DFT (r2SCAN) run on iridium triarsenide (IrAs3) in Im-3 finished: bulk modulus = 143 GPa; vs measured: bulk modulus = 150 GPa (skutterudite)
r2SCAN+rVV10 run on Bi3Sn4In4 in P-1 finished: mean Bader charge (In) = 0.13 e, mean Bader charge (Sn) = -0.02 e, mean Bader charge (Bi) = -0.15 e
r2SCAN+rVV10 run on FrNdZnSe3 in Cmcm finished: nearest neighbours (Zn–Se) = 2.43 Å, nearest neighbours (Nd–Se) = 2.93 Å, nearest neighbours (Fr–Se) = 3.68 Å
DFT (r2SCAN) run on PdAg4 in C2/m finished: mean interband ε2 from 800 to 2500 nm = 3.3
r2SCAN+rVV10 run on C10H10FNO3S in P-1 finished: electron mass (at 14° from c) = 3.6 m_e, electron mass (at 17° from the normal to the ac plane) = 9.6 m_e, electron mass (at 3° from the normal to the bc plane) = 13 m_e
r2SCAN+U run on FeScF6 in Fm-3m finished: largest spin moment within a sphere = 4.12 μB
DFT (r2SCAN) run on CoFeV in I4mm finished: mean Bader charge (V) = 0.91 e, mean Bader charge (Fe) = -0.30 e, mean Bader charge (Co) = -0.61 e
r2SCAN+U run on Fe2Na3SbO6 in C2/m finished: mean Bader charge (Na) = 0.87 e, mean Bader charge (Fe) = 1.42 e, mean Bader charge (Sb) = 2.96 e, mean Bader charge (O) = -1.40 e
r2SCAN shifted to the HSE06 gap run on SnZnO2 in C2/m finished: refractive index at long wavelengths = 2.37, electronic permittivity = 5.61, refractive index at 589 nm = 2.60, birefringence at long wavelengths = 0.113, birefringence at 589 nm = 0.173, onset of direct absorption at 1 per μm = 2.84 eV
hybrid DFT (HSE06) run on VSn2CsF8 in P-1 finished: sizes of the largest moments within atomic spheres (V) = 1.54 μB
r2SCAN + spin-orbit coupling run on CH2N5Rb in Pnma finished: valence spin splitting = 0.00 meV, valence spin splitting coefficient α = 0.00 eV Å, conduction spin splitting = 0.00 meV, conduction spin splitting coefficient α = 0.00 eV Å
hybrid DFT (HSE06) run on Cd2ClF3 in Cmcm finished: calculated least direct gap = 4.56 eV, calculated band gap with spin-orbit coupling = 4.34 eV
DFT (r2SCAN) run on AuCoTi4 in P4/mmm finished: log moment slope with log volume = 2.28, hydrostatic bulk modulus = 144 GPa
hybrid DFT (HSE06) run on Rb3SrP2O8 in C2/m finished: sizes of the largest moments within atomic spheres (O) = 0.31 μB
DFT (r2SCAN) run on Ga2La4P in C2/m finished: volume = 30 Å³ per atom
DFT (r2SCAN) run on Sn2Pd8Se in C2/m finished: permittivity at 633 nm (ε1) = -5.9, permittivity at 633 nm (ε2) = 20